Calculated properties

Crystal, Space group, System, Method, Volume [Å³ per atom]
Cd₃SeTe₂, Cm, ordered Cm structure with 39% unlike-atom pairs, PET-OMAD-S (machine-learned potential), 32.1